Calculated properties

formula, symmetry, system, measured, theory, remark, result
TiAl3-type Pd3In, I4/mmm, "W substituting for Pd (site 2 of 2), 1 in 24", -, r2SCAN meta-GGA, -, density of electronic states g(E) within roughly 0.4 eV on either side of the Fermi level 0.488 states/eV per atom
ZnAl2Te4, I-4, "Hg substituting for Zn, 1 in 5", -, HSE06 hybrid DFT, -, calculated largest energy gap near the Fermi level 2.407 eV; calculated gap between the highest occupied and lowest unoccupied levels 2.407 eV
AlFeNi2C, P4/mmm, -, -, rev-vdW-DF2, -, density of electronic states g(E) within roughly 0.4 eV on either side of the Fermi level 0.548 states/eV per atom; spin polarization around the Fermi energy 10.07 %; largest single-site spin moment (m_max) 0.690 Bohr magnetons
Pt5Rh, P4/mmm, "Cu incorporated on the Pt sublattice (Cu_Pt) (site 3 of 3), 1 out of 45", -, r2SCAN meta-GGA, -, lattice constant a 2.757 Å; cell length c 11.81 Å; average of the 12 shortest interatomic distances from the doping site 2.720 Å; change in cell volume per atom -0.406 %
Ni2Zr3Si4, C2/m, "(010) slab, slab thickness = 7.8 Å", -, HSE06 hybrid DFT, doubtful: it includes the strain energy of another functional's geometry, γ_surf 2.08 J/m²
Sr2ScO3F, P4/nmm, "(100) surface, 8.0 Å film", -, r2SCAN+D3(BJ)-ATM, -, ionization energy 4.75 eV
InScSi2O7, Imma, -, -, SevenNet-0 (machine-learned potential), -, G_VRH 109.3 GPa; E_Hill 284.8 GPa; highest phonon frequency at q = 0 for the cell used in the calculation 839.5 cm-1; Voigt-Reuss-Hill Poisson ratio ν_VRH 0.302; aggregate compressional wave velocity V_P 8.682 km/s; transverse elastic wave velocity in the polycrystal 4.620 km/s
As2Se3, C2/m, "Au incorporated on the As sublattice (Au_As) (6-fold site), 1 out of 12", "undoped As2Se3 (amorphous): optical gap = 1.76 eV (298 K, Tauc gap)", HSE06 hybrid DFT, -, calculated largest energy gap near the Fermi level 1.175 eV; calculated gap between the highest occupied and lowest unoccupied levels 1.175 eV
MoNbTa4C3, P3m1, "neutral Mo-site vacancy (V_Mo), 36-atom cell, μ_i = μ_i(pure element)", -, HSE06 hybrid DFT, doubtful: it includes the strain energy of another functional's geometry, defect formation enthalpy ΔH_f 4.21 eV
Nb2Hf2CN2, Imm2, "(010) slab, slab thickness = 11.2 Å", -, HSE06 hybrid DFT, -, density of electronic states g(E) within roughly 0.2 eV on either side of the Fermi level 0.320 states/eV per atom
CuYS2, P2_12_12_1, "(001) slab, slab thickness = 12.4 Å", -, r2SCAN+D3(BJ)-ATM, -, calculated band gap E_g 1.37 eV
Cu3Ni8, C2/m, -, -, r2SCAN meta-GGA, doubtful: it includes the strain energy of another functional's geometry, formation enthalpy 0.05 eV atom⁻¹
In2S5, Cc, "neutral S self-interstitial (S_i), 28-atom supercell, In-rich conditions", -, DFT (PBEsol), -, defect formation enthalpy ΔH_f 1.82 eV
AgC4NH3I, P-1, "Ga incorporated on the C sublattice (Ga_C) (site 3 of 4), 1 out of 16", -, r2SCAN+D3(BJ), -, lattice constant a 4.526 Å; lattice parameter b 8.060 Å; cell length c 9.402 Å; mean dopant–nearest-neighbour distance 1.527 Å; change in cell volume per atom 1.037 %
LaTaSi3, -, "(11-20) film, about 9 Å thick (on the ordered crystal's own axes), with Sn for the outermost Si", -, r2SCAN meta-GGA, -, density of electronic states g(E) within roughly 0.2 eV on either side of the Fermi level 0.529 states/eV per atom
In2Ga3As4Sb, I-4m2, "(100) surface, 8.4 Å film", -, r2SCAN meta-GGA, -, γ_surf 0.55 J/m²
Ga3AlSb4, Pm, "In substituting for Al, 1 in 4", -, r2SCAN meta-GGA, -, energy of substitution 0.15 eV
Zn2CuP2O8, P-1, "(001) slab, slab thickness = 18.4 Å", -, BEEF-vdW, -, net magnetization 0.08 Bohr magnetons per atom
SnP2O6F2, P-3, -, -, DD-r2SCANH, -, calculated largest energy gap near the Fermi level 9.352 eV; calculated gap between the highest occupied and lowest unoccupied levels 9.352 eV
Bi2Te2Se, P2_1/m, "(100) slab, slab thickness = 12.3 Å", Bi2Te2Se (R-3m): band gap = 0.3 eV (n-type), optB86b-vdW, -, calculated band gap E_g 0.42 eV
HfZr2N, R-3m, "(11-20) surface, 9.6 Å film", -, DFT-LDA, doubtful: it includes the strain energy of another functional's geometry, γ_surf 2.18 J/m²
Hf2ZrTiN4, R-3m, "(11-20) surface, 6.3 Å film", -, r2SCAN meta-GGA, -, work function Φ 3.20 eV
Rb2In2PoTe, P-1, -, -, r2SCAN meta-GGA, -, enthalpy of mixing ΔH_mix from the Cmcm end members RbInPo and RbInTe 1.652 meV per atom
InHg10Ba3, C2/m, "Au incorporated on the Hg sublattice (Au_Hg) (10-fold site), 1 out of 20", -, r2SCAN meta-GGA, -, density of electronic states g(E) within roughly 0.4 eV on either side of the Fermi level 0.495 states/eV per atom